Calculations on the Li_Ga defect (11-fold site) in Ga₅IrTi [P4/mmm] (1 out of 20) with r²SCAN yield an average distance from the dopant site to its 11 nearest neighbors of 2.804 Å and a relative change in volume per atom of 0.836 %.

With r²SCAN, we obtain for vanadium on the palladium site in delta-Al₃Pd₂ (1 out of 18) an average distance from the dopant site to its 11 nearest neighbors of 2.705 Å and a relative change in volume per atom of 0.588 %.

With PBEsol, we obtain for Sc substituting for Yb in YbNiAl [P31m] (1 in 9) an average distance from the dopant site to its 11 nearest neighbors of 2.917 Å and a relative change in volume per atom of -1.159 %.

With r²SCAN, we obtain for the In_Y defect in Sc₄YO [Cmcm] (1 out of 4) an average distance from the dopant site to its 11 nearest neighbors of 3.226 Å.

Calculations on O substituting for Br in hexagonal LaBr3 [P63/m] (16.7% O) with PBEsol yield an average distance from the dopant site to its 11 nearest neighbors of 3.143 Å and a relative change in volume per atom of -4.440 %.

With r²SCAN, we obtain for the Cd_Ir defect in Al₃Ir [P6₃/mmc] (doped with 25% cadmium) (remark: doubtful: the cells may differ in a second way, such as a distortion that only some of them made, so their differences needn't come from the stated change) an average distance from the dopant site to its 11 nearest neighbors of 3.244 Å.

Calculations on the Pb_Sn defect in Sn₂CuLa₈ [P1̄] (1 out of 6) with r²SCAN (remark: doubtful: the result may have an error that comes from the set-up or the analysis) yield an average distance from the dopant site to its 11 nearest neighbors of 3.557 Å.

Calculations on Al substituting for Ga (next to 3 Pd, 2 Pt and 6 Ti) in Ti2PtPdGa2 [P-6m2] (1 in 12) with r²SCAN yield an average distance from the dopant site to its 11 nearest neighbors of 2.762 Å and a relative change in volume per atom of 0.042 %.